{"formula": "LaFe3Si2", "sg": "P6/mmm", "case": "(0001) in-plane biaxial strain of -2.4%", "xc": "MACE-MPA-0 (machine-learned potential)", "mean atomic volume [Å³/atom]": 14.5}
{"formula": "SiTi", "sg": "I-4m2", "xc": "DFT (PBE)", "mean atomic volume [Å³/atom]": 16.0}
{"formula": "MgCuO2", "sg": "P4mm", "xc": "revTPSS", "remark": "doubtful: it includes the strain energy of another functional's geometry", "ΔEf [eV per atom]": -1.31}
{"formula": "NiAs-type nickel antimonide", "xc": "DFT (PBEsol)", "DOS within ~0.2 eV of EF [states/eV per atom]": 0.514, "mean Fermi velocity ⟨vF⟩ [10⁵ m/s]": 6.678, "melting temperature [K]": 1329, "lab value": "melting point 1158 °C"}